Computed values

Formula & Symmetry & Functional & Result \\
\hline
Rb3LiZn2F9 & P-3m1, trigonal & DFT (r2SCAN) & nearest neighbours (Zn–F) 1.95 Å; nearest neighbours (Li–F) 2.12 Å; nearest neighbours (Rb–F) 2.85 Å \\
Ba4Bi3F17 & P1 & DFT (r2SCAN) & electron density of states mass 7.9 m_e; effective density of conduction states at 300 K 5.6e+20 per cm³; distance to the next conduction band 0.18 eV; hole mass 7.9 m_e; hole density of states mass 8.1 m_e; effective density of valence states at 300 K 5.8e+20 per cm³ \\